First-principles data

reaction Mo((CH3)3CN)2(N(CH3)2)2(g) → Mo(s) + (CH3)3CNH2(g) + CH3C(CH2)CH3(g) + 2 CH3NCH2(g) + 1/2 H2(g) + 1/2 N2(g) by ωB97M(2) with measured sublimation enthalpies (remark: the same calculation in ωB97M-V missed its lab check) → heat of reaction at 298 K (ΔH) 1.43 eV
reaction Ru(tmm)(CO)3(g) + 11/2 O2(g) → Ru(s) + 7 CO2(g) + 3 H2(g), tmm: trimethylenemethane by ωB97M(2) with measured sublimation enthalpies (remark: the same calculation in ωB97M-V missed its lab check) → heat of reaction at 298 K (ΔH) -23.72 eV